{"compound": "LaSb3Te6", "space_group": "P21/m, monoclinic", "method": "r2SCAN+rVV10", "average volume per atom [Å³/atom]": 34.6}
{"compound": "MgZr3Tc2", "space_group": "P4/mmm, tetragonal", "method": "r2SCAN meta-GGA", "crystal density [g cm⁻³]": 7.02, "formation energy with respect to competing phases [meV/atom]": -6, "energy of cohesion [eV atom⁻¹]": 5.51, "density of states at the Fermi level [per eV per atom]": 0.64}
{"compound": "GaAlSb2", "space_group": "R3m, rhombohedral", "method": "DD-r2SCANH with spin-orbit coupling", "theoretical bandgap energy [eV]": 0.83}
{"compound": "Lu2CoGa4Ge2", "space_group": "I4/mmm, tetragonal", "method": "r2SCAN meta-GGA", "average volume per atom [Å³/atom]": 17.7}
{"compound": "ZrTi2O6", "space_group": "C2/m", "method": "r2SCAN meta-GGA", "ΔE_f [eV atom⁻¹]": -3.41}
{"compound": "Cs2Mo4O13", "space_group": "P-1, triclinic", "method": "r2SCAN+rVV10", "B_0 [GPa]": 31}
{"compound": "RbK3Li12Si4O16", "space_group": "I4/m", "method": "DFT (PBEsol)", "B_0 [GPa]": 69}
{"compound": "TiTaSe", "space_group": "P4/nmm, tetragonal", "method": "r2SCAN+rVV10", "remark": "the magnetic order is undecided", "maximum local moment m_max [μ_B]": 0.43, "magnetic polarization J [T]": 0.00, "absolute DOS spin polarization at E_F [%]": 0.00, "FM stabilisation energy against the most favourable competing order [meV per magnetic atom]": -1}
{"compound": "LaTaSi", "space_group": "P4/nmm", "method": "r2SCAN meta-GGA", "maximum local moment m_max [μ_B]": 0.10, "magnetic polarization J [T]": 0.00, "absolute DOS spin polarization at E_F [%]": 0.00, "FM stabilisation energy against the most favourable competing order [meV per magnetic atom]": -10}
{"compound": "MgMoN2", "space_group": "P63/mmc, hexagonal", "method": "HSE06 hybrid DFT", "theoretical bandgap energy [eV]": 1.26}
{"compound": "VZn2Al", "space_group": "P4/mmm", "system": "(001) surface", "method": "r2SCAN meta-GGA", "surface energy per unit area [J/m²]": 1.84}
{"compound": "CsBi5Te8", "space_group": "C2/m, monoclinic", "system": "neutral Bi monovacancy, Bi-rich chemical potentials", "method": "r2SCAN+rVV10", "E_f [eV]": 2.22}